Computed values

Within r2SCAN+rVV10//rev-vdW-DF2, the reaction Ru(EtCp)2* → Ru(cyclo[C(CHCH3)CHCHCHCH])(EtCp)* + H* on Ru(0001) precovered with 7.5 CO per nm² (1.59 nm² cell) (remark: the same calculation in rev-vdW-DF2 missed its lab check on clean surfaces' barriers) is found to have an intrinsic activation energy of the surface step, from the adsorbed reactant of 0.46 eV and a change in transition-state energy from the clean surface, with both energies relative to the gas of -0.30 eV.